Task: estimate the r2SCAN result for Y4Os2N (Fd-3m).
Answer: formation enthalpy -0.55 eV per atom

Task: estimate the HSE06 result for KTaMoO6 (Cc).
Answer: formation enthalpy -2.41 eV per atom

Task: estimate the r²SCAN+rVV10 result for AgSbSe2 (silver antimony selenide) (R-3m).
Answer: formation enthalpy -0.22 eV per atom
As measured, AgSbSe2 (Fm-3m) has a formation enthalpy of -91 kJ/mol (298 K, EMF).

Task: estimate the r²SCAN+rVV10 result for Cs4KBiTaO3 (Pca2_1) (spin polarization neglected).
Answer: formation enthalpy -1.61 eV per atom

Q: What does r²SCAN+rVV10 give for SrCaCuH5 (Ama2)?
A: The formation enthalpy is -0.54 eV per atom.

Task: estimate the r2SCAN result for Sr3MoO6 (P21/c).
Answer: formation enthalpy -2.86 eV per atom

Q: What does r²SCAN+rVV10 give for Cs2Cd2Te2S (C2/m)?
A: The formation enthalpy is -1.01 eV per atom.

Q: What does r2SCAN give for CsCu2S2 (I4/mmm)?
A: The formation enthalpy is -0.70 eV per atom.